O-covered Ru–Rh–Ru(0001) surface under a strain of -1%
functional: the mean of r²SCAN and BEEF-vdW
ΔE_ads(O, θ = 1/4 ML): -2.85 eV
adsorption energy E_ads of the O added between 1/4 and 1/2 ML: -2.43 eV
differential E_ad of O (θ from 1/2 to 1 ML): -1.68 eV
Δφ(θ = 1/4 ML): 0.25 eV
ω_⊥ of adsorbed O at θ = 1/4 ML: 484 cm⁻¹
layer inversion energy for the two outermost layers under adsorbed oxygen: 0.086 eV atom⁻¹

O* on the Pd(111)-supported Ir monolayer with -3% applied strain
functional: the mean of r²SCAN and BEEF-vdW
ΔE_ads(O, θ = 1/4 ML): -2.00 eV
adsorption energy E_ads of the O added between 1/4 and 1/2 ML: -1.47 eV
differential E_ad of O (θ from 1/2 to 1 ML): -0.19 eV
Δφ(θ = 1/4 ML): 0.25 eV
ω_⊥ of adsorbed O at θ = 1/4 ML: 529 cm⁻¹
layer inversion energy for the two outermost layers under adsorbed oxygen: 0.19 eV atom⁻¹

O adsorbed on monolayer Tc on Ag(111)
functional: HSE06 (our DFT code, free layers: 2, k points: 12, layers: 4)
ΔE_ads(O, θ = 1/4 ML): -4.87 eV
Δφ(θ = 1/4 ML): -0.67 eV

O* on the Pd(111)-supported Re monolayer with +3% applied strain
functional: the mean of r²SCAN and BEEF-vdW
ΔE_ads(O, θ = 1/4 ML): -3.97 eV
layer inversion energy for the two outermost layers under adsorbed oxygen: 0.62 eV atom⁻¹

oxygen on the (111) face of iridium with a layer of osmium just beneath the top atomic layer
functional: the mean of r²SCAN and BEEF-vdW
ΔE_ads(O, θ = 1/4 ML): -1.45 eV
adsorption energy E_ads of the O added between 1/4 and 1/2 ML: -1.12 eV
differential E_ad of O (θ from 1/2 to 1 ML): -0.16 eV
Δφ(θ = 1/4 ML): 0.46 eV
ω_⊥ of adsorbed O at θ = 1/4 ML: 493 cm⁻¹
layer inversion energy for the two outermost layers under adsorbed oxygen: -0.047 eV atom⁻¹

O-covered Re–Ru–Re(0001) surface under a strain of +2%
functional: BEEF-vdW (VASP, free layers: 3, k points: 12, layers: 7)
ΔE_ads(O, θ = 1/4 ML): -3.49 eV
adsorption energy E_ads of the O added between 1/4 and 1/2 ML: -3.40 eV
differential E_ad of O (θ from 1/2 to 1 ML): -3.00 eV

oxygen adsorbed on Re(0001) strained by +2%
functional: r²SCAN (VASP, free layers: 2, k points: 12, layers: 4)
ΔE_ads(O, θ = 1/4 ML): -3.87 eV
adsorption energy E_ads of the O added between 1/4 and 1/2 ML: -3.73 eV

O-covered Co–Ni–Co(0001) surface under a strain of +1%
functional: HSE06 (VASP)
ΔE_ads(O, θ = 1/4 ML): -2.73 eV
Δφ(θ = 1/4 ML): 0.82 eV

oxygen on a monolayer of Re on W(110)
functional: r²SCAN (our DFT code, four layers)
ΔE_ads(O, θ = 1/4 ML): -3.62 eV

O-covered Ru–Pd–Ru(0001) surface under a strain of +2%
functional: the mean of r²SCAN and BEEF-vdW
ΔE_ads(O, θ = 1/4 ML): -3.29 eV
ω_⊥ of adsorbed O at θ = 1/4 ML: 435 cm⁻¹
layer inversion energy for the two outermost layers under adsorbed oxygen: 0.057 eV atom⁻¹

O-covered Pd–Rh–Pd(111) surface under a strain of +2%
functional: the mean of r²SCAN and BEEF-vdW
ΔE_ads(O, θ = 1/4 ML): -1.31 eV
ω_⊥ of adsorbed O at θ = 1/4 ML: 409 cm⁻¹
layer inversion energy for the two outermost layers under adsorbed oxygen: -0.26 eV atom⁻¹

O adsorbed on monolayer Mo on Tc(0001)
functional: the mean of r²SCAN and BEEF-vdW
ΔE_ads(O, θ = 1/4 ML): -4.37 eV
ω_⊥ of adsorbed O at θ = 1/4 ML: 523 cm⁻¹
layer inversion energy for the two outermost layers under adsorbed oxygen: 0.25 eV atom⁻¹